DFT results

Crystal	Symmetry	Method	Volume [Å³ per atom]
cubic Sc6Ti20WC26	#225	r²SCAN	10.8
cubic ZrNb3N4	#221	r²SCAN	11.1